Calculated properties

Within HSE06, a substitutional Sb atom in C in Fd-3m, no. 227 (charge 0, spin 1/2, about C3v symmetry, nucleus: C with 4 C at 1.54 Å, 4.65 Å from the atom with the most spin, mean of 3 alike) (remark: the cell is far too small for this state) is found to have a carbon-13 contact hyperfine coupling of 35.7 MHz, a dipolar ¹³C hyperfine coupling constant T (A∥ = a_iso + 2T) of 0.20 MHz, a spin-up minus spin-down electron count in the atom's Voronoi cell of 0.006 electrons and a l = 0 projected spin population in the atom's PAW sphere of 0.004 electrons.

A Ga dopant on a Si site adjacent to a B dopant on a Si site in 4H-SiC (4H polytype, charge -1, spin 1/2, on the hexagonal site of Si and the hexagonal site of Si, about C1 symmetry, nucleus: C with 3 Si at 1.85 to 1.87 Å and 1 Ga at 1.98 Å, 3.29 Å from the atom with the most spin) was studied in PBEsol on HSE06 geometries, where its carbon-13 contact hyperfine coupling equals 3.96 MHz, its dipolar ¹³C hyperfine coupling constant T (A∥ = a_iso + 2T) equals 6.32 MHz and its spin-up minus spin-down electron count in the atom's Voronoi cell equals 0.058 electrons.